Simulation summary

Formula	Case	Functional	Remark	Result
gaseous OsCl3	name: osmium trichloride	r2SCAN-D4//ωB97X-D3(BJ)	not checked against measurements	vertical ionization energy 9.10 eV; adiabatic ionization energy 8.57 eV; vertical electron affinity 2.42 eV; adiabatic electron affinity 2.68 eV
alpha-aluminum trifluoride	W_{Al} center	DFT-HSE06	-	emission width at 300 K (hole capture at charge 0) 0.83 eV
EtSH adsorbed on β-Si3N4(0001) with 6.0 NH2 and 6.0 NH per nm²	coverage 0.67 per nm², intact	r2SCAN+rVV10	not checked against measurements	adsorption energy (negative if bound) -0.43 eV
amorphous SiO2 with 4.1 OH per nm²	reaction OH* + BuNH2 → C4H10N* + H2O (BuNH2 = butylamine), 1.45 nm² cell	optB88-vdW//r2SCAN+rVV10	not checked against measurements; one patch of a glass that a learned potential made; the slab has a lower form	reaction energy (from the separated reactants to the separated products) 0.15 eV; reaction energy (from the separated reactants to the separated products, with the surface annealed) -0.06 eV